Simulation summary

PBE+D3(BJ) run on HfVS4 [P2/m] finished: atomic volume = 19 A^3/atom
r²SCAN run on diamond-cubic Ge, (111) surface, H-capped slab of thickness 16.4 Å finished: theoretical bandgap = 0.6 eV
r²SCAN run on MoSTe, bismuth substituting for tellurium (BiTe) in a sheet, 1-in-12 replacement (remark: doubtful: the moment doesn't fit the electron count, so bands are partly filled on this k-mesh) finished: total magnetization of the cell = 0.500 Bohr magnetons, maximum atom-resolved spin moment = 0.096 Bohr magnetons
LDA run on FeMn [P4/mmm], (101) surface, 11.9 Å film (remark: doubtful: it includes the strain energy of another functional's geometry) finished: surface energy σ = 3.4 J/m2
SevenNet-l3i5 (machine-learned potential) run on stishovite (SiO2) [P42/mnm], neutral O vacancy, 24-atom cell, O-rich finished: E_form = 6.3 eV
PBE run on monoclinic scandium indium nitride (Sc3InN4) [C2/m, No. 12] finished: atomic volume = 12 A^3/atom
MACE-MPA-0+D3(BJ) (machine-learned potential) run on monoclinic zirconium tin sulfide (ZrSnS4) [P2/m, No. 10] finished: atomic volume = 22 A^3/atom
PBE run on Sc2BC2, (110) thin film, approximately 9 Å thick, with Li on the outermost Sc sites finished: nearest-neighbor distance averaged over all atoms = 1.723 Å, thickness between the outermost atoms = 7.100 Å, substituent–host NN distance in the slab = 2.118 Å
PBEsol run on rhombohedral manganese iron cobalt silicide (MnFeCo6Si8) [R3, No. 146] finished: E_f = -0.7 eV atom⁻¹
PBE+D3(BJ) run on monoclinic aluminum niobium telluride (AlNbTe4) [P2/m, No. 10] finished: near-Fermi-level density of states (DOS, window half-width ≈ 0.2 eV) = 0.416 states/eV per atom
PBE run on GaAlN2, (100) film, about 10 Å thick ({11-20} on the underlying hexagonal axes), with Sb for the outermost Al finished: CBM depth below vacuum = 2.9 eV
PBE run on monoclinic SnSi7C8 [Pm, No. 6], neutral native carbon interstitial (C_i), 32-atom supercell (remark: doubtful: the moment doesn't fit the electron count, so bands are partly filled on this k-mesh) finished: total magnetization of the cell = 1 Bohr magnetons, maximum atom-resolved spin moment = 0.159 Bohr magnetons
PBEsol run on EuGe2-type CaSi2, (11-20) surface, 7.7 Å thin film finished: nearest-neighbor distance averaged over all atoms = 2.631 Å, slab thickness between the outermost nuclei = 6.317 Å, shortest nearest-neighbor distance = 2.315 Å
r²SCAN run on trigonal TaSi5C6 [P3m1, No. 156], phosphorus substituting for carbon (PC) (site 1 of 6), doped with 4.17% phosphorus finished: lattice parameter a = 3.141 Å, c = 15.80 Å, avg. dopant–NN distance (4 neighbors) = 2.180 Å, change in cell volume per atom = 2.403 %
revPBE run on α-Sr2VO4 [I4/mmm], (001) surface, 12.8 Å film finished: vacuum work function = 1.3 eV
rVV10 run on trigonal TiSTe [P3m1, No. 156], freestanding sheet, 1-layer slab finished: nearest-neighbor distance averaged over all atoms = 2.557 Å, thickness between the outermost atoms = 3.123 Å, lattice parameter a = 3.626 Å
PBE run on tetragonal copper arsenide (Cu2As) [P4/nmm, No. 129], (001) surface, 5.9 Å thin film (remark: doubtful) finished: surface energy σ = 0.6 J/m2
r²SCAN run on monoclinic magnesium zinc oxide (Mg4Zn3O7) [C2/m, No. 12], nitrogen substituting for oxygen (NO) (site 4 of 4), 1-in-21 replacement finished: theoretical widest band gap in the vicinity of the Fermi level = 2.285 eV, theoretical highest occupied to lowest unoccupied eigenvalue gap = 0.362 eV
SCAN run on monoclinic lutetium scandium nitride (LuSc2N3) [C2/m, No. 12], barium substituting for lutetium (BaLu), 1-in-5 replacement (remark: doubtful: the moment doesn't fit the electron count, so bands are partly filled on this k-mesh) finished: total magnetization of the cell = 0.778 Bohr magnetons, maximum atom-resolved spin moment = 0.215 Bohr magnetons
r²SCAN run on SnGe3 [Pmn21], As substituting for Sn (site 1 of 2), 1 in 8 finished: lattice parameter a = 4.166 Å, b lattice parameter = 13.57 Å, c = 7.241 Å, avg. dopant–NN distance (4 neighbors) = 2.540 Å, change in cell volume per atom = -0.712 %
PBEsol run on tetragonal Fe-Ag compound FeAg [P4/mmm, No. 123] finished: theoretical bandgap = 0.0 eV
r²SCAN run on hexagonal Sr-Al-Sn compound SrAlSn [P63/mmc, No. 194] finished: atomic volume = 29 A^3/atom
PBE run on rhombohedral lithium aluminum sulfide (LiAlS2) [R3m, No. 160], (11-20) surface, 7.6 Å thin film finished: CBM depth below vacuum = 3.5 eV
LDA run on ZrTaSnSe4S2, freestanding sheet (remark: doubtful: it includes the strain energy of another functional's geometry) finished: enthalpy of mixing from the two-dimensional end members ZrTaSnS6 and ZrTaSnSe6 of the same structure type = -3.315 meV per atom